crystal	symmetry	theory	colour CIELAB (L*)	colour CIELAB (a*)	colour CIELAB (b*)	colour CIELAB (C*)
Ba2Ga3Si	P-6m2	r2SCAN meta-GGA	69	-4	-8	9